Calculated properties

Compound	Symmetry	Theory	Result
Ni9GaGe2	P4/mmm	DFT (r2SCAN)	shear elastic modulus 100 GPa; modulus of elasticity in tension 259 GPa; negative ratio of transverse to axial strain 0.30; mass density 9.31 g/cm³; B 211 GPa; universal elastic anisotropy index 0.29
LiBBr4	P-42c	r2SCAN+rVV10	absolute value of the nuclear quadrupole coupling constant of boron 0.017 MHz; highest-frequency B NQR line 0.009 MHz; V_zz(Br) 47.2 ×10²¹ V/m²; asymmetry parameter of the electric field gradient at Br 0.15; absolute value of the nuclear quadrupole coupling constant of bromine 352 MHz; highest-frequency Br NQR line 177 MHz
MgMn4Ta4Nb4O24	P2	r2SCAN+U	effective hole mass parallel to a 1.6 m₀
Sr2PdCuGa4	Amm2	DFT (r2SCAN)	C11 99.2 GPa; C12 53.9 GPa; C13 29.1 GPa; C22 122 GPa; C23 31.6 GPa; C33 80.0 GPa
Ca3Mg7Ag2	R-3m	DFT (r2SCAN)	ε″ (interband, 0.5 eV) 88; ε″ (interband, 0.75 eV) 52; ε″ (interband, 1 eV) 31; ε″ (interband, 1.25 eV) 18; ε″ (interband, 1.5 eV) 9.8; ε″ (interband, 2 eV) 5.1
BaMg2F8	C2/m	DFT (r2SCAN)	mean atoms-in-molecules (AIM) charge on Ba 1.75 e; mean atoms-in-molecules (AIM) charge on Mg 1.80 e; mean atoms-in-molecules (AIM) charge on F -0.67 e
RhGe2Te2Se2	C2/m	r2SCAN+rVV10	interband ε_2 averaged over 800–2500 nm 12
La4C2N5	C2/m	DFT (r2SCAN)	D(E_F) 0.25 per eV per atom
Pt6AgB3	Cm	DFT (r2SCAN)	real dielectric function ε_1(633 nm) -3.5; Im(ε) at 633 nm 21
LaPdCuSb2	P4/nmm	DFT (r2SCAN)	N_5d(E_F) of La in states/(eV·La atom) 0.54; N_4f(E_F) of La in states/(eV·La atom) 0.15; N_4d(E_F) of Pd in states/(eV·Pd atom) 0.37; N_3d(E_F) of Cu in states/(eV·Cu atom) 0.14; N_5s(E_F) of Sb in states/(eV·Sb atom) 0.035; N_5p(E_F) of Sb in states/(eV·Sb atom) 0.49
V10Ge6B	P-31m	DFT (r2SCAN)	product of resistivity and electron mean free path along the least favourable axis 21.5 ×10⁻¹⁶ Ω m²; charge-current spin polarization P_j 4 %
C17H16O5	P-1	r2SCAN+rVV10	atomic volume 9.0 Å3/atom
Rb3Mn2PdCl9	P-3m1	hybrid DFT (HSE06)	calculated min. direct gap 2.26 eV
Ba2IBrF2	P4mm	r2SCAN shifted to the HSE06 gap with spin–orbit coupling	long-wavelength refractive index 1.83; electronic contribution to the dielectric constant 3.36; RI at 589 nm 1.87; birefringence in the long-wavelength limit 0.020; refractive-index anisotropy at 589 nm 0.022; Abbe number 35
Ti3NbFe8	R3m	DFT (r2SCAN)	D(E_F) 0.66 per eV per atom
Ti2GaSi	Amm2	DFT (r2SCAN)	bare Drude plasma energy 3.35 eV; lowest unscreened intraband plasma energy over electric-field directions 2.75 eV; ħω of the lowest plasmon 17.54 eV; solar-weighted absorptance of an optically thick sample 47 %; visible transmittance T_vis at a film thickness of 10 nm 26 %; width of the energy range where the principal components of Re ε differ in sign 0.00 eV
Ca6Zn5Sn	Immm	DFT (r2SCAN)	bare Drude plasma energy 4.63 eV; lowest unscreened intraband plasma energy over electric-field directions 3.82 eV; ħω of the lowest plasmon 11.71 eV; Q_LSP (−ε′/ε″) at 633 nm 0.41; solar-weighted absorptance of an optically thick sample 34 %; visible transmittance T_vis at a film thickness of 10 nm 36 %
ZnPtF6	R-3	DFT (r2SCAN)	n-type DOS effective mass 6.2 m₀; effective density of states at the conduction band edge at 300 K 3.9e+20 per cm³; energy separation to the next conduction band 0.44 eV; hole effective mass m_p* 3.9 m₀; hole DOS effective mass 8.3 m₀; valence band effective density of states N_v at 300 K 6e+20 per cm³
Ti3S	Cmcm	DFT (r2SCAN)	atomic volume 15.0 Å3/atom
SnAsTe3	P21/m	r2SCAN+rVV10	shear elastic modulus 11.7 GPa; modulus of elasticity in tension 31.1 GPa; negative ratio of transverse to axial strain 0.32; mass density 6.14 g/cm³; B 27.9 GPa; universal elastic anisotropy index 2.8
Sr2Ac3PaN6	C2/m	DFT (r2SCAN)	n(Ac 6d) per atom summed over filled states 1.5; occupied Ac 6d band centre relative to the VBM -1.93 eV; n(Ac 5f) per atom summed over filled states 0.5; occupied Ac 5f band centre relative to the VBM -2.21 eV; n(Pa 6d) per atom summed over filled states 2.2; occupied Pa 6d band centre relative to the VBM -2.23 eV
CaPd2F6	C2/c	r2SCAN with spin–orbit coupling	valence-band spin splitting 0.00 meV; spin-splitting coefficient α_VB 0.00 eV Å; spin splitting Δ_CB 0.00 meV; coefficient α of the linear-in-k spin splitting in the conduction band 0.00 eV Å
Y2Pt4InSi3	P-4m2	DFT (r2SCAN)	n(Y 4d) per atom summed over filled states 2.0; occupied Y 4d band centre relative to E_F -2.91 eV; n(Pt 5d) per atom summed over filled states 9.0; occupied Pt 5d band centre relative to E_F -4.23 eV; n(In 5s) per atom summed over filled states 1.1; occupied In 5s band centre relative to E_F -6.75 eV
C11H10Cl2N2O9	P2_12_12	r2SCAN+rVV10	n-type DOS effective mass 5.0 m₀; effective density of states at the conduction band edge at 300 K 2.8e+20 per cm³; energy separation to the next conduction band 0.00 eV; hole effective mass m_p* 31 m₀; hole DOS effective mass 20 m₀; valence band effective density of states N_v at 300 K 2.2e+21 per cm³